DFT results

## Si migration along O-Si⁴⁺-O at the Si(001)/SiO2 interface under +0.7% strain (model A, around site 19, Si-O-Si angles 144° and 155°)
HSE06 hybrid DFT results
energy of formation relative to the atom in the silicon crystal: 2.84 eV
final-state energy relative to the initial state of the hop: 1.18 eV
migration barrier height ΔE_m: 1.96 eV